Computed values

At the HSE06+D3 level, InSbTe3 in R3m shows a calculated direct band gap of 0.72 eV, a theoretical density of 6.88 g/cm^3 and a ΔE vs. competing phases of 2 meV/atom.